First-principles data

Formula & Case & Theory & Remark & Log10 of the forward rate constant in s⁻¹ (200 °C) & Log10 of the forward rate constant in s⁻¹ (300 °C) & Log10 of the forward rate constant in s⁻¹ (400 °C) \\
\hline
Ir(CH$_{2}$CHCH$_{2}$)(CO)$_{3}$* → Ir(CO)$_{3}$* + CH$_{2}$CHCH$_{2}$* on Ir(111) precovered with 7.4 O atoms/nm² & A = 1.61 nm² & harmonic transition-state theory on optB88-vdW//rev-vdW-DF2 & the same calculation in rev-vdW-DF2 missed its lab check on clean surfaces' barriers; a ligand is bound by another atom than usual; an adsorbed state may be short-lived; the barrier may be far too high, as the path may not begin at the reactant's lowest pose; a lower path, on which other bonds change too, may exist; may be too fast, as any rise to the separated fragments isn't counted & -5.5 & -2.4 & -0.2 \\